First-principles data

Task: estimate the r²SCAN+rVV10+SOC result for BiIrS (Pca21, no. 29).
Answer: orientationally averaged effective hole mass (harmonic average) 0.564 m₀

Q: What does mBEEF give for Al2SiTe (I-42d, no. 122)?
A: The orientationally averaged effective hole mass (harmonic average) is 0.284 m₀.

Q: What does TASK give for MgS3Sr2 (P-3m1, no. 164)?
A: The orientationally averaged effective hole mass (harmonic average) is 0.638 m₀.

Q: What does r2SCAN give for La4YAl3O12 (P-1) (remark: doubtful)?
A: The orientationally averaged effective hole mass (harmonic average) is 1.132 m₀.

Q: What does TASK give for a sheet of HTe2V (R3m, no. 160) (1 layer)?
A: The orientationally averaged effective hole mass (harmonic average) is 0.348 m₀.

Q: What does LDA give for a sheet of ordered MgBr0.5I1.5 (Pm, no. 6) (1 layer)?
A: The orientationally averaged effective hole mass (harmonic average) is 0.474 m₀.

Q: What does LDA give for Ca5As4P4 (C2/m)?
A: The orientationally averaged effective hole mass (harmonic average) is 0.547 m₀, the modulus of rigidity (Hill average) is 39.32 GPa, the Young's modulus (Voigt–Reuss–Hill average) is 95.39 GPa, the νH is 0.213 and the polycrystalline longitudinal sound velocity is 5.526 km s⁻¹.

Task: estimate the r2SCAN result for ordered K0.5Na0.5Li2AgI4 (Cm, no. 8).
Answer: orientationally averaged effective hole mass (harmonic average) 1.875 m₀, modulus of rigidity (Hill average) 2.51 GPa, Young's modulus (Voigt–Reuss–Hill average) 7.12 GPa, maximum phonon frequency at Γ (simulation cell) 311.4 cm⁻¹, νH 0.420 and polycrystalline longitudinal sound velocity 2.234 km s⁻¹

Task: estimate the rMS-RPBEl result for BaBiClSr (Cm, no. 8).
Answer: orientationally averaged effective hole mass (harmonic average) 0.493 m₀

Q: What does r2SCAN give for Mg6Hg4SeSTe8 (Pm)?
A: The orientationally averaged effective hole mass (harmonic average) is 0.232 m₀ and the mixing energy relative to Mg3Hg2STe4 and Mg3Hg2SeTe4 in the R3m structure is -0.885 meV per atom.

Q: What does PBEsol give for Cd2GaLiS2Se2 (Fmm2, no. 42)?
A: The orientationally averaged effective hole mass (harmonic average) is 0.384 m₀, the modulus of rigidity (Hill average) is 17.39 GPa, the Young's modulus (Voigt–Reuss–Hill average) is 46.55 GPa, the maximum phonon frequency at Γ (simulation cell) is 343.9 cm⁻¹, the mixing energy relative to LiCd2GaS4 and LiCd2GaSe4 in the I-42m structure is 4.594 meV per atom and the νH is 0.339.

Q: What does LDA (VWN) give for Hf3S4Se2 (P31m)?
A: The orientationally averaged effective hole mass (harmonic average) is 0.302 m₀.